First-principles data

crystal; space group; method; remark; ΔHf [eV per atom]
LiRhPdZn; No. 216; PET-OMAD-S (machine-learned potential); -; -0.4
Co₂NiSi₆; No. 164; DFT-LDA; -; -0.6
Zr₄PdAu; No. 123; DFT (PBEsol); -; -0.5
InAl₄PAs₄; No. 160; AM05; -; -0.4
MgZn₂Al₃; No. 65; HSE06 hybrid DFT; -; 0.0
cubic Laves phase TiCr₂; -; OFR2; -; -0.1
Ba₂Bi; No. 139; HSE06 hybrid DFT; -; -0.9
SrYF₅; No. 2; DFT (PBEsol); -; -3.9
AuInSb; No. 129; AM05; -; -0.1
Ag3GeS4; I-42m; MACE-MPA-0 (machine-learned potential); -; -0.2
Zr₂PtPdSi₂; No. 187; mBEEF; doubtful: it relaxed to a cell whose proportions differ from the given one's by over 8%; -1.0
BaSrZrS4; P21/m; DFT-LDA; doubtful: it includes the strain energy of another functional's geometry; -1.9